DFT results

Within DFT-PBEsol, a Sb-for-Nb substitution (Sb_Nb) in Ca5 F2 N4 Nb1 [#38] (1 in 4) is found to have a DOS near EF (about ±0.4 eV) of 0.202 states/eV per atom. the Sb1 Sn1 Ti1(010) surface [#70] (12.1 Å film) was studied in DFT-r2SCAN, where its work function Φ equals 4.06 eV. Within DFT-r2SCAN, the (001) surface of LaSeO3F [P21/m] (20.1 Å film) is found to have an electron affinity χ of 1.24 eV. Ag1 Br5 K2 [#107] was studied in DFT-r2SCAN (remark: doubtful), where its electron band mass equals 0.41 m₀.